With r²SCAN, we obtain for the (010) Au5Ta surface (Amm2) (thickness t = 8.4 Å) (remark: doubtful: the cells may differ in a second way, such as a distortion that only some of them made, so their differences needn't come from the stated change) a mean density of states in a window of roughly ±0.2 eV centred on EF of 0.469 states/eV per atom.

Calculations on Cd2SiGeP3As (P1) with HSE yield a Voigt–Reuss–Hill shear modulus of 39.57 GPa, a polycrystalline Young's modulus (Hill) of 100.9 GPa, an energy relative to the composition-weighted average of Cd2Si2P3As and Cd2Ge2P3As in their C2 forms of 0.014 meV/atom, a polycrystalline Poisson's ratio ν (Hill average) of 0.275, a longitudinal sound velocity vl (polycrystalline) of 5.289 km/s and a transverse sound velocity vt of the polycrystalline aggregate of 2.948 km/s.

Calculations on BaSr3Si6 (Amm2) with GGA-PBEsol yield a formation enthalpy of -0.46 eV/atom.

With r²SCAN, we obtain for GaIn3As2Sb2 (C2/m) a mean density of states in a window of roughly ±0.2 eV centred on EF of 0.425 states/eV per atom.

Calculations on Ga_In^{0} (site 2 of 2) in Al4GaIn3N8 (P-4) (simulation box of 32 atoms) with r²SCAN yield an average nearest-neighbor outward relaxation at the defect site of -0.142 Å and a max. displacement of host atoms of 0.144 Å.

With HSE, we obtain for Ga3Al2P2As3 (C2) a calculated widest band gap in the vicinity of the Fermi level of 2.141 eV and a calculated energy gap between occupied and unoccupied states of 2.141 eV.

Calculations on the (110) BiAuCa2 surface (Fm-3m) (thickness t = 7.9 Å) with r²SCAN yield a surface energy per unit area of 0.57 J m-2.

With GGA-PBEsol, we obtain for Co_V in L12 Rh3V (substitution level 1/8) a mean density of states in a window of roughly ±0.4 eV centred on EF of 0.851 states/eV per atom, a spin polarisation of the electronic states near the Fermi level of -4.74 %, a total spin magnetic moment of the cell of 3.663 μ_B and a maximum site-projected spin moment of 2.053 μ_B.

Calculations on Mn_P^{0} in RhMnCaP2 (I-4m2) (simulation box of 25 atoms) with N12 yield a mean density of states in a window of roughly ±0.4 eV centred on EF of 0.835 states/eV per atom, a spin polarisation of the electronic states near the Fermi level of -23.81 %, a total spin magnetic moment of the cell of 9.315 μ_B and a maximum site-projected spin moment of 2.499 μ_B.

Calculations on the (100) AlZn2Cu5 surface (I4/mmm) (thickness t = 5.6 Å) with HSE12s yield a calculated E_gap of 0.00 eV.

Calculations on the (11-20) MoCrCN surface (P-3m1) (thickness t = 4.1 Å) with PBEsol+DMFT yield a calculated E_gap of 0.00 eV.

With GGA-PBEsol, we obtain for SnPbSr2O6 (P21/c) an orientationally averaged effective hole mass (harmonic average) of 2.209 mₑ, a Voigt–Reuss–Hill shear modulus of 63.68 GPa, a polycrystalline Young's modulus (Hill) of 164.7 GPa, a polycrystalline Poisson's ratio ν (Hill average) of 0.293 and a longitudinal sound velocity vl (polycrystalline) of 5.532 km/s.